Calculated properties

Q: What does HSE06 hybrid DFT give for the (110) surface of Ba3LaS4 in P2/c (11.1 Å film)?
A: The E_vac − E_F is 1.33 eV.

Task: estimate the MACE-MPA-0 (machine-learned potential) result for Pb7S2Se2Te3 in P-1.
Answer: bulk elastic modulus 38 GPa

Task: estimate the BLYP result for a Sr_Cs^{0} center in CsSrF3 in P4/mbm (40-atom host supercell, chemical potentials taken from the elemental phases) (remark: doubtful: it includes the strain energy of another functional's geometry).
Answer: ΔE_f 0.61 eV

Task: estimate the r2SCAN meta-GGA result for a (11-20) film of CoCu2Al (~8 Å thick, outermost Al replaced by In).
Answer: DOS near E_F (about ±0.2 eV) 0.502 states/eV per atom, spin polarization P close to the Fermi level -36.72 % and maximum atom-resolved spin moment 1.816 μ_B

Task: estimate the HSE06+D3(BJ) result for a Hf_i^{0} center in HfZrVS6 in R3 (cell size N_atoms = 36).
Answer: total magnetic moment per cell 8 μ_B and maximum atom-resolved spin moment 1.852 μ_B

Q: What does r2SCAN+SOC give for a neutral Si vacancy (site 6 of 6) in SnSi3C in R3m (40-atom cell, from the pure elements)?
A: The ΔE_f is -0.62 eV.

Q: What does r2SCAN meta-GGA give for a Co_V center (site 1 of 2) in bixbyite-type V2O3 (substitution level 1/16)?
A: The a-axis lattice constant is 9.357 Å, the mean dopant-site bond length (CN = 6) is 2.073 Å and the per-atom volume change ΔV/V_0 is 0.021 %.

Q: What does PET-MAD-S 1.6+D3(BJ) (machine-learned potential) give for ordered InTe0.5S0.5 in Pmn21?
A: The arithmetic mean of the Voigt and Reuss shear moduli is 18.51 GPa, the Young's modulus E in the Hill approximation is 46.16 GPa, the Γ-point frequency of the computational cell's topmost phonon branch is 301.5 1/cm, the Poisson's ratio (Hill) is 0.247, the polycrystalline longitudinal sound velocity is 3.099 km s⁻¹ and the speed of sound (shear waves, polycrystal) is 1.796 km s⁻¹.

Q: What does OFR2 give for a Bi_Zn center in ZnAl2GeN4 in I-42m (substitution level 1/5) (remark: doubtful: it includes the strain energy of another functional's geometry)?
A: The substitution energy E_sub is 5.68 eV.

Task: estimate the SCAN+rVV10 result for ZrPd2Au in I4/mmm.
Answer: DOS near E_F (about ±0.2 eV) 0.314 states/eV per atom and average band velocity magnitude at E_F 6.119 10⁵ m/s

Task: estimate the MEAM (force field) result for PdNi3 in P4/mmm.
Answer: lowest optical phonon frequency at Γ (imaginary shown as negative) 123.6 1/cm

Task: estimate the HSE06 hybrid DFT result for ordered Sn0.2Ge0.8 in Cm.
Answer: DOS near E_F (about ±0.4 eV) 0.016 states/eV per atom